DFT results

hydrogenated amorphous silicon carbonitride (a-SiCN:H, 39 at.% H, Si36N22C28H54 cell), reaction Si-N + H2S → Si-SH + H-N of one molecule with one Si-N bond, at one 1.81 Å bond picked as typical, with the attacked Si bonded to 1 H, 1 N and 2 C, and the leaving N to 3 Si at angles of 109° and 123° to the bond by transition-state theory on r2SCAN+rVV10 (remark: not checked against measurements; the glass is a bond-switching model; may be several orders of magnitude too high; includes a lasting rearrangement of the glass; no tunnelling or back reaction) -> log10 of the number of reactions per bond per second at 25 °C when equilibrated with the gas at 1 bar -15.5
non-crystalline GeO2, reaction Ge-O + H2O → Ge-OH + H-O of one molecule with one Ge-O bond, at one 1.76 Å bond picked as typical, with the attacked Ge bonded to 4 O, and the leaving O to 2 Ge at an angle of 126° to the bond by transition-state theory on r2SCAN+rVV10 (remark: not checked against measurements; a learned potential made the glass; other bonds change too; the highest of 2 saddles; no tunnelling or back reaction) -> log10 of the number of reactions per bond per second at 400 °C when equilibrated with the gas at 1 bar -0.5, log10 of the number of reactions per bond per second at 900 °C when equilibrated with the gas at 1 bar 1.9
non-crystalline HfAl2O5, reaction Al-O + H2O → Al-OH + H-O of one molecule with one Al-O bond, at one 1.75 Å bond picked as typical, with the attacked Al bonded to 4 O, and the leaving O to 1 Al and 2 Hf at angles of 96° and 126° to the bond by transition-state theory on r2SCAN+rVV10 (remark: not checked against measurements; a learned potential made the glass; other bonds change too; the search is unsure in glasses with a metal; the attacked bond doesn't fully break; includes a lasting rearrangement of the glass; no tunnelling or back reaction) -> log10 of the number of reactions per bond per second at 400 °C when equilibrated with the gas at 1 bar -5.1, log10 of the number of reactions per bond per second at 900 °C when equilibrated with the gas at 1 bar -0.7
B/P co-doped amorphous silica (3 B and 2 P per 14 Si, Si28B6P4O75 supercell), reaction B-O + NH3 → B-NH2 + H-O of one molecule with one B-O bond, at one 1.35 Å bond picked as typical, with the attacked B bonded to 3 O, and the leaving O to 1 B and 1 Si at an angle of 149° to the bond by transition-state theory on r2SCAN+rVV10 (remark: not checked against measurements; the glass is a bond-switching model; other bonds change too; no tunnelling or back reaction) -> log10 of the number of reactions per bond per second at 400 °C when equilibrated with the gas at 1 bar -2.5, log10 of the number of reactions per bond per second at 900 °C when equilibrated with the gas at 1 bar 0.7
non-crystalline SrTiO3, reaction Ti-O + H2O → Ti-OH + H-O of one molecule with one Ti-O bond, at one 1.76 Å bond picked for a low transition state, with the attacked Ti bonded to 5 O, and the leaving O to 1 Ti and 2 Sr at angles of 96° and 141° to the bond by transition-state theory on r2SCAN+rVV10 (remark: not checked against measurements; a learned potential made the glass; other bonds change too; the search is unsure in glasses with a metal; the attacked bond doesn't fully break; no tunnelling or back reaction) -> log10 of the number of reactions per bond per second at 400 °C when equilibrated with the gas at 1 bar 8.3, log10 of the number of reactions per bond per second at 900 °C when equilibrated with the gas at 1 bar 6.7
non-crystalline SiO2, reaction Si-O + NH3 → Si-NH2 + H-O of one molecule with one Si-O bond, at one 1.61 Å bond picked as typical, with the attacked Si bonded to 4 O, and the leaving O to 2 Si at an angle of 158° to the bond by transition-state theory on r2SCAN+rVV10 (remark: not checked against measurements; a learned potential made the glass; other bonds change too; no tunnelling or back reaction) -> log10 of the number of reactions per bond per second at 400 °C when equilibrated with the gas at 1 bar -8.1, log10 of the number of reactions per bond per second at 900 °C when equilibrated with the gas at 1 bar -2.4
amorphous MgSiO3, reaction Si-O + HF → Si-F + H-O of one molecule with one Si-O bond, at one 1.62 Å bond picked as typical, with the attacked Si bonded to 4 O, and the leaving O to 1 Si and 2 Mg at angles of 98° and 130° to the bond by transition-state theory on r2SCAN+rVV10 (remark: not checked against measurements; a learned potential made the glass; other bonds change too; may be several orders of magnitude too high; the search is unsure in glasses with a metal; the highest of 2 saddles; rough, as the saddle's unstable mode wasn't resolved; no tunnelling or back reaction) -> log10 of the number of reactions per bond per second at 25 °C when equilibrated with the gas at 1 bar -31.6
non-crystalline Al2O3, reaction Al-O + HBr → Al-Br + H-O of one molecule with one Al-O bond, at one 1.74 Å bond picked as typical, with the attacked Al bonded to 4 O, and the leaving O to 3 Al at angles of 114° and 116° to the bond by transition-state theory on r2SCAN+rVV10 (remark: not checked against measurements; a learned potential made the glass; other bonds change too; the search is unsure in glasses with a metal; the highest of 2 saddles; the attacked bond doesn't fully break; a higher saddle may lie on the way; the search may have missed a lower form; no tunnelling or back reaction) -> log10 of the number of reactions per bond per second at 400 °C when equilibrated with the gas at 1 bar -15.9, log10 of the number of reactions per bond per second at 900 °C when equilibrated with the gas at 1 bar -6.9
H-containing amorphous SiBCN (8 at.% H, simulated as Si28B24N54C8H10), reaction B-N + NH3 → B-NH2 + H-N of one molecule with one B-N bond, at one 1.45 Å bond picked as typical, with the attacked B bonded to 2 N and 1 C, and the leaving N to 1 B and 2 Si at angles of 104° and 116° to the bond by transition-state theory on r2SCAN+rVV10 (remark: not checked against measurements; the glass is a bond-switching model; other bonds change too; this glass's gap and easiest reactions may be those of defects; the attacked bond doesn't fully break; no tunnelling or back reaction) -> log10 of the number of reactions per bond per second at 400 °C when equilibrated with the gas at 1 bar -12.2, log10 of the number of reactions per bond per second at 900 °C when equilibrated with the gas at 1 bar -4.4
amorphous HfO2, reaction Hf-O + H2 → Hf-H + H-O of one molecule with one Hf-O bond, at one 2.2 Å bond picked as typical, with the attacked Hf bonded to 8 O, and the leaving O to 3 Hf at angles of 103° and 144° to the bond by transition-state theory on r2SCAN+rVV10 (remark: not checked against measurements; a learned potential made the glass; other bonds change too; may be several orders of magnitude too high; the search is unsure in glasses with a metal; rough, as the saddle's unstable mode wasn't resolved; the attacked bond doesn't fully break; a higher saddle may lie on the way; no tunnelling or back reaction) -> log10 of the number of reactions per bond per second at 25 °C when equilibrated with the gas at 1 bar -40.3
non-crystalline CaMgSi2O6, reaction Mg-O + H2O → Mg-OH + H-O of one molecule with one Mg-O bond, at one 2.01 Å bond picked as typical, with the attacked Mg bonded to 6 O, and the leaving O to 1 Si, 2 Mg and 1 Ca at angles of 100°, 110° and 126° to the bond by transition-state theory on r2SCAN+rVV10 (remark: not checked against measurements; a learned potential made the glass; other bonds change too; the search is unsure in glasses with a metal; the attacked bond doesn't fully break; no tunnelling or back reaction) -> log10 of the number of reactions per bond per second at 400 °C when equilibrated with the gas at 1 bar -3.7, log10 of the number of reactions per bond per second at 900 °C when equilibrated with the gas at 1 bar -0.1
non-crystalline Zr2Al2O7, reaction Al-O + H2O → Al-OH + H-O of one molecule with one Al-O bond, at one 1.81 Å bond picked as typical, with the attacked Al bonded to 5 O, and the leaving O to 1 Al and 2 Zr at angles of 112° and 133° to the bond by transition-state theory on r2SCAN+rVV10 (remark: not checked against measurements; a learned potential made the glass; other bonds change too; the search is unsure in glasses with a metal; rough, as the saddle's unstable mode wasn't resolved; the attacked bond doesn't fully break; a higher saddle may lie on the way; no tunnelling or back reaction) -> log10 of the number of reactions per bond per second at 400 °C when equilibrated with the gas at 1 bar -4.2, log10 of the number of reactions per bond per second at 900 °C when equilibrated with the gas at 1 bar -0.5
amorphous silicon oxycarbide with 9% C and no H (modelled as Si42C10O64), reaction Si-C + NH3 → Si-NH2 + H-C of one molecule with one Si-C bond, at one 1.96 Å bond picked for a low product, with the attacked Si bonded to 3 O and 1 C, and the leaving C to 4 Si at angles of 105°, 106° and 127° to the bond by transition-state theory on r2SCAN+rVV10 (remark: not checked against measurements; the glass is a bond-switching model; other bonds change too; may be several orders of magnitude too high; the highest of 3 saddles; a higher saddle may lie on the way; no tunnelling or back reaction) -> log10 of the number of reactions per bond per second at 25 °C when equilibrated with the gas at 1 bar -23.9
non-crystalline Y2Si2O7, reaction Y-O + H2O → Y-OH + H-O of one molecule with one Y-O bond, at one 2.31 Å bond picked as typical, with the attacked Y bonded to 7 O, and the leaving O to 1 Si and 2 Y at angles of 87° and 127° to the bond by transition-state theory on r2SCAN+rVV10 (remark: not checked against measurements; a learned potential made the glass; other bonds change too; the search is unsure in glasses with a metal; the highest of 2 saddles; the H passes by way of another atom; rough, as the saddle's unstable mode wasn't resolved; the attacked bond doesn't fully break; no tunnelling or back reaction) -> log10 of the number of reactions per bond per second at 400 °C when equilibrated with the gas at 1 bar -0.1, log10 of the number of reactions per bond per second at 900 °C when equilibrated with the gas at 1 bar 1.9
PSG with a 1:8 P:Si atomic ratio (modeled as Si32P4O74), reaction P-O + NH3 → P-NH2 + H-O of one molecule with one P-O bond, at one 1.58 Å bond picked for a low transition state, with the attacked P bonded to 4 O, and the leaving O to 2 P at an angle of 132° to the bond by transition-state theory on r2SCAN+rVV10 (remark: not checked against measurements; the glass is a bond-switching model; other bonds change too; rough, as the saddle's unstable mode wasn't resolved; no tunnelling or back reaction) -> log10 of the number of reactions per bond per second at 400 °C when equilibrated with the gas at 1 bar -5.9, log10 of the number of reactions per bond per second at 900 °C when equilibrated with the gas at 1 bar -1.4
non-crystalline Al3O3N, reaction Al-N + H2O → Al-OH + H-N of one molecule with one Al-N bond, at one 1.82 Å bond picked as typical, with the attacked Al bonded to 2 O and 2 N, and the leaving N to 4 Al at angles of 106°, 115° and 127° to the bond by transition-state theory on r2SCAN+rVV10 (remark: not checked against measurements; a learned potential made the glass; other bonds change too; the search is unsure in glasses with a metal; the attacked bond doesn't fully break; no tunnelling or back reaction) -> log10 of the number of reactions per bond per second at 400 °C when equilibrated with the gas at 1 bar -9.1, log10 of the number of reactions per bond per second at 900 °C when equilibrated with the gas at 1 bar -3.3
non-crystalline ZrSiO4, reaction Zr-O + H2O → Zr-OH + H-O of one molecule with one Zr-O bond, at one 2.12 Å bond picked as typical, with the attacked Zr bonded to 7 O, and the leaving O to 3 Zr at angles of 109° and 132° to the bond by transition-state theory on r2SCAN+rVV10 (remark: not checked against measurements; a learned potential made the glass; other bonds change too; the search is unsure in glasses with a metal; rough, as the saddle's unstable mode wasn't resolved; the attacked bond doesn't fully break; includes a lasting rearrangement of the glass; no tunnelling or back reaction) -> log10 of the number of reactions per bond per second at 400 °C when equilibrated with the gas at 1 bar -4.7, log10 of the number of reactions per bond per second at 900 °C when equilibrated with the gas at 1 bar -0.3
non-crystalline Zn2SiO4, reaction Si-O + H2O → Si-OH + H-O of one molecule with one Si-O bond, at one 1.66 Å bond picked as typical, with the attacked Si bonded to 4 O, and the leaving O to 2 Si and 1 Zn at angles of 120° and 121° to the bond by transition-state theory on r2SCAN+rVV10 (remark: not checked against measurements; a learned potential made the glass; other bonds change too; may be several orders of magnitude too high; the search is unsure in glasses with a metal; the highest of 2 saddles; rough, as the saddle's unstable mode wasn't resolved; includes a lasting rearrangement of the glass; no tunnelling or back reaction) -> log10 of the number of reactions per bond per second at 25 °C when equilibrated with the gas at 1 bar -21.0